Sc4AlInN6 (space group Pmmm), 1 + 1 superlattice / GGA-PBE / mean Al–neighbor distance (6 nearest neighbors): 2.190 Å